Simulation summary

Q: What does LDA give for Ni4GeSi(100) surface (No. 31) (7.5 Å thick) (remark: doubtful: it includes the strain energy of another functional's geometry)?
A: The specific surface energy is 2.17 J m-2.

Q: What does PBE+D3 give for FeB-type LaSi(001) surface (5.9 Å thick)?
A: The specific surface energy is 1.23 J m-2.